DFT results

DFT-HSE06 predicts that a •Al≡N3 dangling bond with an added Cl, near the interface of Si₃N₄ on polar-face Al₀.₂₅Ga₀.₇₅N (cation-polar (0001) Al₀.₂₅Ga₀.₇₅N/Si₃N₄ interface #1, site 0.7 Å into Al₀.₂₅Ga₀.₇₅N) (remark: one site in one model; shallow levels aren't counted; a lower structure may be missing) has a thermodynamically stable charge state for all Fermi levels in the Al₀.₂₅Ga₀.₇₅N gap of 0.00 e.